At the PBE0 level, the Si_Zr-Cl_O complex in monoclinic O2Zr (remark: some electrons of Si_Zr(-2) may be the host's own) shows an Eb (Cl_O^+ + Si_Zr^2- ⇌ (Cl_O-Si_Zr)^-, positive if bound) of 1.35 eV.